platinum in No. 225, interstitial P atom (P(i)), PH3 and H2 partial pressures of 1 bar each, compound formation neglected / RPBE on rescaled r2SCAN geometries (remark: not checked against measurements; run without spin, though r2SCAN would give the crystal moments) / base-10 logarithm of the solid solubility of phosphorus at 100 °C in atoms per matrix atom -6.5 / base-10 logarithm of the solid solubility of phosphorus at 400 °C in atoms per matrix atom -3.5
titanium monosilicide in No. 62, interstitial P atom (P(i)), PH3 and H2 partial pressures of 1 bar each, compound formation neglected / RPBE on rescaled r2SCAN geometries (remark: not checked against measurements) / base-10 logarithm of the solid solubility of phosphorus at 100 °C in atoms per matrix atom -38.5 / base-10 logarithm of the solid solubility of phosphorus at 400 °C in atoms per matrix atom -21.2 / base-10 logarithm of the solid solubility of phosphorus at 800 °C in atoms per matrix atom -13.0
titanium disilicide in No. 70, interstitial P atom (P(i)), P on the Si site with the host atom pushed off it, p(P2) = 1 bar, assuming no compound formation / PBEsol on rescaled r2SCAN geometries (remark: not checked against measurements; the lowest interstitial has a host atom off its site, which may take a high barrier to reach; in the undisturbed crystal it would dissolve less, bind to vacancies more strongly and perhaps move faster) / base-10 logarithm of the solid solubility of phosphorus at 100 °C in atoms per matrix atom -16.6 / base-10 logarithm of the solid solubility of phosphorus at 400 °C in atoms per matrix atom -10.9 / base-10 logarithm of the solid solubility of phosphorus at 800 °C in atoms per matrix atom -8.2
titanium trialuminide in No. 139, interstitial P atom (P(i)), PH3 and H2 partial pressures of 1 bar each, compound formation neglected / RPBE on rescaled r2SCAN geometries (remark: not checked against measurements) / base-10 logarithm of the solid solubility of phosphorus at 100 °C in atoms per matrix atom -20.8 / base-10 logarithm of the solid solubility of phosphorus at 400 °C in atoms per matrix atom -11.3 / base-10 logarithm of the solid solubility of phosphorus at 800 °C in atoms per matrix atom -6.8